First-principles data

Within HSE06+D3, TaLuS4 [P2/m, monoclinic] is found to have a mean distance from Lu to its 6 nearest neighbours of 2.645 Å.